compound	symmetry	method	lowest optical phonon at the zone centre (negative if imaginary) [cm⁻¹]
Cd1 Cu2 Pd4 Y1	R-3m	PET-OMAD-S (machine-learned potential)	50.23
Mn1 O4 Zr1	P2₁/c	MACE-MPA-0 (machine-learned potential)	67.60
BaSn3S4	Cmmm	PET-OMat-S (machine-learned potential)	-134.3
Ag3 Cd1 In4 La4 Mg4	P-43m	DFT (PBEsol)	27.78